Simulation summary

| formula | symmetry | theory | remark | mixing enthalpy with respect to Pm-3m SrNbO$_3$ and Pm-3m SrZrO$_3$ [meV/atom] |
|---|---|---|---|---|
| trigonal NbO$_9$Sr$_3$Zr$_2$ | No. 164 | SevenNet-l3i5 (machine-learned potential) | doubtful: the cell and its end members may not have kept one structure | 22.59 |
| cubic NbO$_6$Sr$_2$Zr | No. 225 | LAK | doubtful: it includes the strain energy of another functional's geometry | 20.50 |